Relaxed structures from a DFT study of AlH(CH3) adsorbed on Al/Sc-terminated Al3Sc(111) precovered with 8.6 Br per nm²

They can include metastable forms and reference structures, such as a clean host or a free molecule. Learned potentials proposed many of the starting structures, and made any amorphous part.

A slab (Al49Br10CH4Sc16), relaxed in rev-vdW-DF2 with the first 32 atoms held:
80
Lattice="11.5808 0 0 -5.7904 10.0292 0 0 0 25" pbc="T T F"
Sc 0 0 6
Al 2.895 0 6
Sc 5.79 0 6
Al 8.686 0 6
Al -1.448 2.507 6
Al 1.448 2.507 6
Al 4.343 2.507 6
Al 7.238 2.507 6
Sc -2.895 5.015 6
Al 0 5.015 6
Sc 2.895 5.015 6
Al 5.79 5.015 6
Al -4.343 7.522 6
Al -1.448 7.522 6
Al 1.448 7.522 6
Al 4.343 7.522 6
Al 1.448 0.836 8.364
Al 4.343 0.836 8.364
Al 7.238 0.836 8.364
Al 10.133 0.836 8.364
Sc 0 3.343 8.364
Al 2.895 3.343 8.364
Sc 5.79 3.343 8.364
Al 8.686 3.343 8.364
Al -1.448 5.85 8.364
Al 1.448 5.85 8.364
Al 4.343 5.85 8.364
Al 7.238 5.85 8.364
Sc -2.895 8.358 8.364
Al 0 8.358 8.364
Sc 2.895 8.358 8.364
Al 5.79 8.358 8.364
Al 5.823 1.642 10.711
Sc 8.691 1.661 10.68
Al -1.499 4.18 10.701
Al -2.882 6.65 10.687
Al 2.926 6.634 10.742
Sc 0.005 6.676 10.745
Al 1.413 9.185 10.717
Al 4.381 9.236 10.733
Al 0.002 1.664 10.791
Sc 2.912 1.68 10.791
Al 1.452 4.204 10.783
Al 4.321 4.171 10.762
Al 7.24 4.152 10.766
Sc 5.813 6.688 10.779
Al -4.365 9.194 10.758
Al -1.459 9.18 10.753
Al 1.365 2.536 13.032
Al 10.068 2.614 13.032
Al 5.822 4.942 13
Al -1.56 7.439 12.967
Al 1.5 7.566 12.995
Al 4.271 7.567 12.989
Al -2.875 9.978 13.024
Al 2.873 9.998 12.981
Al 7.234 2.436 13.082
Al 4.48 2.53 13.073
Al -0.095 4.968 13.116
Al -4.25 7.568 13.075
Sc -0.008 9.981 13.201
Sc 0.003 0.016 13.316
Sc 2.887 5.024 13.312
Sc 8.602 5.005 13.274
H 6.728 4.987 14.572
Br 3.996 0.074 15.22
Br 9.626 0.468 15.182
Br 3.971 6.729 15.236
Br 0.987 8.495 15.227
Br 1.038 1.738 15.283
Br 4.008 3.447 15.305
Br 0.929 5.142 15.307
Br -4.758 8.332 15.332
Br -2.381 5.282 15.991
Al 6.935 4.574 16.317
Br 7.052 2.275 16.568
H 6.038 6.62 17.622
C 6.048 5.532 17.761
H 5.016 5.18 17.904
H 6.614 5.303 18.679

A slab (Al49Br10CH4Sc16), relaxed in rev-vdW-DF2 with the first 32 atoms held:
80
Lattice="11.5808 0 0 -5.7904 10.0292 0 0 0 25" pbc="T T F"
Sc 0 0 6
Al 2.895 0 6
Sc 5.79 0 6
Al 8.686 0 6
Al -1.448 2.507 6
Al 1.448 2.507 6
Al 4.343 2.507 6
Al 7.238 2.507 6
Sc -2.895 5.015 6
Al 0 5.015 6
Sc 2.895 5.015 6
Al 5.79 5.015 6
Al -4.343 7.522 6
Al -1.448 7.522 6
Al 1.448 7.522 6
Al 4.343 7.522 6
Al 1.448 0.836 8.364
Al 4.343 0.836 8.364
Al 7.238 0.836 8.364
Al 10.133 0.836 8.364
Sc 0 3.343 8.364
Al 2.895 3.343 8.364
Sc 5.79 3.343 8.364
Al 8.686 3.343 8.364
Al -1.448 5.85 8.364
Al 1.448 5.85 8.364
Al 4.343 5.85 8.364
Al 7.238 5.85 8.364
Sc -2.895 8.358 8.364
Al 0 8.358 8.364
Sc 2.895 8.358 8.364
Al 5.79 8.358 8.364
Al 5.761 1.619 10.711
Al -0.012 1.653 10.726
Sc 2.894 1.676 10.727
Al 1.495 4.186 10.69
Al 4.331 4.212 10.72
Al 2.87 6.66 10.712
Al -4.365 9.227 10.703
Al 1.406 9.226 10.733
Al 4.371 9.2 10.711
Sc 8.677 1.668 10.77
Al -1.47 4.204 10.753
Al 7.276 4.175 10.755
Al -2.922 6.65 10.759
Sc -0.005 6.675 10.768
Sc 5.781 6.69 10.767
Al -1.441 9.185 10.761
Al -1.368 2.509 13.009
Al 4.395 2.523 12.972
Al 7.151 2.545 13.014
Al 1.449 2.573 13.016
Al 0.007 4.917 13.042
Al 5.764 4.954 13.005
Al 1.486 7.537 13
Al -1.508 7.554 12.999
Al 4.275 7.59 12.972
Al -3.046 9.974 13.012
Al 2.828 9.968 13.011
Al -4.302 7.551 13.065
Sc 11.557 0.007 13.161
Sc 2.904 5.03 13.192
Sc 5.716 -0.001 13.288
Sc 8.684 4.993 13.317
H 1.887 2.754 14.725
Br 4.693 4.923 15.222
Br 1.9 6.548 15.214
Br -1.056 8.366 15.245
Br 4.959 8.39 15.195
Br 7.656 0 15.257
Br -0.772 1.618 15.338
Br 7.737 3.267 15.266
Br -0.948 4.973 15.285
Br 7.676 6.634 15.293
Al 1.909 1.1 15.364
Br 4.479 1.622 15.391
C 1.816 0.578 17.253
H 0.873 0.067 17.493
H -3.137 9.935 17.496
H 1.897 1.469 17.895

A slab (Al49Br10CH4Sc16), relaxed in rev-vdW-DF2 with the first 32 atoms held:
80
Lattice="11.5808 0 0 -5.7904 10.0292 0 0 0 25" pbc="T T F"
Sc 0 0 6
Al 2.895 0 6
Sc 5.79 0 6
Al 8.686 0 6
Al -1.448 2.507 6
Al 1.448 2.507 6
Al 4.343 2.507 6
Al 7.238 2.507 6
Sc -2.895 5.015 6
Al 0 5.015 6
Sc 2.895 5.015 6
Al 5.79 5.015 6
Al -4.343 7.522 6
Al -1.448 7.522 6
Al 1.448 7.522 6
Al 4.343 7.522 6
Al 1.448 0.836 8.364
Al 4.343 0.836 8.364
Al 7.238 0.836 8.364
Al 10.133 0.836 8.364
Sc 0 3.343 8.364
Al 2.895 3.343 8.364
Sc 5.79 3.343 8.364
Al 8.686 3.343 8.364
Al -1.448 5.85 8.364
Al 1.448 5.85 8.364
Al 4.343 5.85 8.364
Al 7.238 5.85 8.364
Sc -2.895 8.358 8.364
Al 0 8.358 8.364
Sc 2.895 8.358 8.364
Al 5.79 8.358 8.364
Al 0.021 1.646 10.746
Al -1.474 4.19 10.709
Al 1.469 4.201 10.724
Al 4.355 4.174 10.727
Al 7.25 4.22 10.683
Al -2.875 6.674 10.73
Al 2.915 6.657 10.674
Sc 5.774 6.695 10.715
Al -4.409 9.2 10.711
Al -1.419 9.247 10.746
Sc 2.894 1.677 10.758
Al 5.79 1.694 10.805
Sc 8.68 1.699 10.778
Sc 0.016 6.695 10.782
Al 1.408 9.211 10.768
Al 4.333 9.214 10.773
Al -1.384 2.589 13.003
Al 0.061 4.961 12.993
Al 5.866 4.996 13.014
Al -4.315 7.545 12.969
Al 4.271 7.483 13.041
Al -1.501 7.555 13.013
Al -2.921 9.944 12.993
Al 2.878 10.014 13.019
Al 1.452 2.531 13.065
Al 7.174 2.598 13.058
Al 4.309 2.65 13.126
Sc 2.97 5.043 13.145
Al 1.546 7.582 13.095
Sc -2.878 5.039 13.178
Sc 5.747 0.038 13.305
Sc 11.536 0.01 13.258
H 3.922 5.638 14.764
Br 6.167 8.064 15.109
Br 9.443 3.429 15.191
Br 1.115 5.039 15.215
Br -2.201 6.708 15.211
Br 3.719 0.138 15.254
Br 9.47 0.062 15.275
Br 0.854 1.631 15.261
Br 6.506 1.795 15.292
Br 0.808 8.35 15.287
Al 4.321 4.169 15.633
Br 6.369 5.009 16.444
H 2.52 2.849 17.027
C 3.431 3.427 17.214
H 4.157 2.79 17.743
H 3.183 4.272 17.877

A slab (Al49Br10CH4Sc16), relaxed in rev-vdW-DF2 with the first 32 atoms held:
80
Lattice="11.5808 0 0 -5.7904 10.0292 0 0 0 25" pbc="T T F"
Sc 0 0 6
Al 2.895 0 6
Sc 5.79 0 6
Al 8.686 0 6
Al -1.448 2.507 6
Al 1.448 2.507 6
Al 4.343 2.507 6
Al 7.238 2.507 6
Sc -2.895 5.015 6
Al 0 5.015 6
Sc 2.895 5.015 6
Al 5.79 5.015 6
Al -4.343 7.522 6
Al -1.448 7.522 6
Al 1.448 7.522 6
Al 4.343 7.522 6
Al 1.448 0.836 8.364
Al 4.343 0.836 8.364
Al 7.238 0.836 8.364
Al 10.133 0.836 8.364
Sc 0 3.343 8.364
Al 2.895 3.343 8.364
Sc 5.79 3.343 8.364
Al 8.686 3.343 8.364
Al -1.448 5.85 8.364
Al 1.448 5.85 8.364
Al 4.343 5.85 8.364
Al 7.238 5.85 8.364
Sc -2.895 8.358 8.364
Al 0 8.358 8.364
Sc 2.895 8.358 8.364
Al 5.79 8.358 8.364
Al 0.021 1.64 10.743
Al -1.481 4.188 10.72
Al 1.457 4.2 10.708
Al 4.348 4.17 10.711
Al 7.26 4.216 10.698
Al -2.876 6.664 10.736
Al 2.916 6.657 10.666
Sc 5.78 6.686 10.74
Al -4.402 9.194 10.72
Al -1.419 9.242 10.743
Sc 2.894 1.68 10.756
Al 5.796 1.677 10.79
Sc 8.682 1.69 10.768
Sc 0.013 6.695 10.78
Al 1.412 9.204 10.763
Al 4.34 9.213 10.764
Al 1.434 2.53 13.047
Al -1.393 2.58 12.998
Al 7.164 2.572 13.033
Al 0.046 4.961 12.993
Al 4.244 7.49 13.002
Al -4.309 7.561 12.983
Al -1.514 7.551 13.012
Al -2.907 9.955 12.993
Al 2.886 10.006 13.012
Al 4.306 2.643 13.084
Sc 2.94 5.043 13.096
Al 5.847 4.992 13.065
Al 1.53 7.576 13.083
Sc -2.892 5.034 13.245
Sc 5.755 0.025 13.3
Sc 11.546 0.009 13.269
H 3.87 5.655 14.705
Br 9.515 3.391 15.212
Br 1.137 5.033 15.215
Br -2.084 6.685 15.243
Br 6.365 8.187 15.165
Br 9.532 0.018 15.259
Br 3.761 0.142 15.25
Br 0.912 1.661 15.266
Br 6.589 1.728 15.277
Br 0.859 8.343 15.288
Al 4.206 4.124 15.488
Br 6.436 5.001 15.853
H 2.673 2.945 17.22
C 3.597 3.537 17.253
H 4.388 2.936 17.726
H 3.42 4.424 17.883

A slab (Al49Br10CH4Sc16), relaxed in rev-vdW-DF2 with the first 32 atoms held:
80
Lattice="11.5808 0 0 -5.7904 10.0292 0 0 0 25" pbc="T T F"
Sc 0 0 6
Al 2.895 0 6
Sc 5.79 0 6
Al 8.686 0 6
Al -1.448 2.507 6
Al 1.448 2.507 6
Al 4.343 2.507 6
Al 7.238 2.507 6
Sc -2.895 5.015 6
Al 0 5.015 6
Sc 2.895 5.015 6
Al 5.79 5.015 6
Al -4.343 7.522 6
Al -1.448 7.522 6
Al 1.448 7.522 6
Al 4.343 7.522 6
Al 1.448 0.836 8.364
Al 4.343 0.836 8.364
Al 7.238 0.836 8.364
Al 10.133 0.836 8.364
Sc 0 3.343 8.364
Al 2.895 3.343 8.364
Sc 5.79 3.343 8.364
Al 8.686 3.343 8.364
Al -1.448 5.85 8.364
Al 1.448 5.85 8.364
Al 4.343 5.85 8.364
Al 7.238 5.85 8.364
Sc -2.895 8.358 8.364
Al 0 8.358 8.364
Sc 2.895 8.358 8.364
Al 5.79 8.358 8.364
Al 5.761 1.619 10.711
Al -0.012 1.653 10.726
Sc 2.895 1.676 10.727
Al 1.495 4.185 10.69
Al 4.331 4.212 10.719
Al 2.87 6.659 10.712
Al -4.365 9.228 10.703
Al 1.406 9.226 10.733
Al 4.371 9.2 10.711
Sc 8.677 1.668 10.771
Al -1.47 4.204 10.754
Al 7.277 4.175 10.754
Al -2.921 6.649 10.759
Sc -0.005 6.675 10.768
Sc 5.782 6.69 10.766
Al -1.441 9.185 10.761
Al -1.367 2.508 13.011
Al 4.396 2.523 12.971
Al 7.151 2.545 13.014
Al 1.449 2.572 13.017
Al 0.007 4.916 13.042
Al 5.764 4.954 13.005
Al 1.486 7.537 13
Al -1.508 7.554 12.999
Al 4.274 7.589 12.97
Al -3.046 9.974 13.011
Al 2.828 9.968 13.011
Al -4.302 7.551 13.064
Sc 11.556 0.006 13.161
Sc 2.905 5.029 13.192
Sc 5.716 -0.001 13.289
Sc 8.685 4.993 13.317
H 1.887 2.75 14.726
Br 4.694 4.924 15.221
Br 1.9 6.547 15.214
Br -1.057 8.366 15.247
Br 4.957 8.389 15.193
Br 7.656 -0.001 15.257
Br -0.769 1.616 15.342
Br 7.738 3.267 15.266
Br -0.948 4.972 15.285
Br 7.677 6.634 15.292
Al 1.909 1.096 15.366
Br 4.479 1.623 15.391
C 1.822 0.564 17.252
H 0.897 0.014 17.479
H -3.108 9.952 17.494
H 1.863 1.453 17.902
